{"compound": "phosphorus", "system": "nanosheet, in-plane εxx = εyy = +1.6%", "method": "revPBE", "VBM depth below vacuum [eV]": 5.1}